First-principles data

- V_O near the orthorhombic Hf0.5Zr0.5O2(100)/amorphous SiO2 interface, 3.0 Å into the amorphous SiO2 from interface 1, at a site bonded to 2 Si: DFT-r2SCAN (remark: one site in one model; shallow levels aren't counted) stable charge q for EF at the VBM of orthorhombic Hf0.5Zr0.5O2 2 e, q_stable at EF = E_CBM of orthorhombic Hf0.5Zr0.5O2 0.00 e